{"compound": "low-density amorphous InGaZnO4 (5.24 g/cm³)", "system": "O atom (bonded to 2 Ga and 2 Zn; 2.86 Å from the defect) at an O vacancy holding two H (charge +2; as one H on metal and a hydroxyl; the missing O was bonded to 2 Ga and 1 Zn; nearest metals Ga at 1.8 Å, Zn at 2.0 Å, Ga at 2.7 Å, Zn at 3.1 Å and Zn at 3.6 Å)", "method": "r²SCAN", "remark": "such values missed their lab check; a learned potential made the glass", "quadrupole coupling C_Q of ¹⁷O [MHz]": 1.81, "field-gradient asymmetry η": 0.89}